Simulation summary

The point defect Pd_i in GaSb was studied in HSE06, where its distance from the Pd atom to its nearest neighbour, Ga (charge 0) equals 2.53 Å.